DFT results

compound  system  theory  remark  mean NN distance d$_{NN}$ of O [Å]  off-centre displacement of oxygen [Å]  average first-nearest-neighbor (1NN) distance at the host site prior to substitution [Å]
cubic BN (F-43m) with O on 1.56% of the N sites (1.3×10²¹ cm⁻³)  periodic array of neutral dopants, at the undoped r2SCAN lattice, site symmetry -43m  DFT (r2SCAN)  not checked against measurements  1.659  0.00  1.563